First-principles data

When the neutral point defect La_Cu (4-fold site) in cubic Cu₇LaO₁₂ (space group Im3̄) (supercell size: 40 atoms) is calculated with HISS, the average DOS within approximately ±0.4 eV of the Fermi level is 0.199 states/eV per atom. When the point defect N_O in tetragonal UOTe (space group P4/nmm) (site fraction 1/8) is calculated with MACE-MPA-0 (machine-learned potential), the substitution energy is 2.55 eV.